Calculated properties

Within r²SCAN, the Σ5 [001] (110)/(7-10) asymmetrical tilt grain boundary in face-centered cubic rhodium is found to have a radius of the largest interstitial hole, to the nearest nucleus of 2.19 Å.